DFT results

PBEsol ΔSCF on r2SCAN+rVV10 geometries gives a Cl atom (bonded to Zn; accepting an H bond from O; one of 2 alike) of intact adsorbed ZnCl2 on α-cristobalite SiO2(101) with 4.9 single silanols per nm² (coverage 0.61 per nm²) (remark: its lab check passed, but had no case like this) a Cl 2p3/2 binding energy (referenced to the vacuum level of the adsorbate-free surface, calibrated to one measured line) of 204.40 eV. HSE06 ΔSCF on r2SCAN+rVV10 geometries predicts that a Cl atom (in Cl3Hf; bonded to Hf, and to Al of the surface) of the adsorbed product of the step O-H* + HfCl4 → O-HfCl3* + HCl on a-Al2O3 functionalized with OH at 7.2 groups/nm² (0.90 nm⁻² coverage) (remark: its lab check passed, but had no case like this; one small patch, and a learned potential made the glass; the surface is metastable, as it has a lower form; the product may have lower forms) has a Cl 2p3/2 binding energy (referenced to the vacuum level of the adsorbate-free surface, calibrated to one measured line) of 203.62 eV.